Calculations on Nb [Im-3m] (in tension along [110], other stresses relaxed) with r2SCAN (remark: the structure may change to another form before the highest stress) yield a length of the most stretched Nb–Nb bond at 3.1% tensile strain of 2.923 Å, a length of the most stretched Nb–Nb bond at 3.8% tensile strain of 2.935 Å, a length of the most stretched Nb–Nb bond at 5% tensile strain of 2.957 Å, a length of the most stretched Nb–Nb bond at 7.5% tensile strain of 2.999 Å, a length of the most stretched Nb–Nb bond at 10% tensile strain of 3.042 Å and a length of the most stretched Nb–Nb bond at 12.5% tensile strain of 3.087 Å.